Calculated properties

We ran r²SCAN+U on FeSe4O10 (Pnc2, no. 30) and found that its effective mass of electrons is 2.50 m_0. When C2H2N10Rb2 (P2_1/c, no. 14) is calculated with r²SCAN+rVV10, the effective mass of electrons is 9.10 m_0. When Tl2CuI2F2 (P-1) is calculated with r²SCAN+rVV10, the effective mass of electrons is 3.00 m_0. We ran r²SCAN+rVV10 on C10H10CoI (Cmcm, no. 63) and found that its effective mass of electrons is 1.50 m_0. We ran r²SCAN+rVV10 on Sr2ZnBi2 (Cmc21) and found that its effective mass of electrons is 0.08 m_0. We ran r²SCAN+rVV10 on C11H8N4O7 (P-1, no. 2) and found that its effective mass of electrons is 8.50 m_0. When CaBi2Te4 (R-3m) is calculated with r²SCAN+rVV10, the effective mass of electrons is 0.23 m_0. We ran r²SCAN+rVV10 on LiSr2YTe4 (P2/m) and found that its effective mass of electrons is 0.40 m_0. When AcCuIrO5 (P-1, no. 2) is calculated with DFT-r2SCAN, the effective mass of electrons is 4.20 m_0. We ran DFT-r2SCAN on KNaBeF4 (P2_1/m, no. 11) and found that its effective mass of electrons is 0.59 m_0. We ran r²SCAN+rVV10 on Zn2SiTe4 (I-42m) and found that its effective mass of electrons is 0.59 m_0. We ran DFT-r2SCAN on BaEuAl4O8 (Imm2, no. 44) and found that its effective mass of electrons is 0.48 m_0.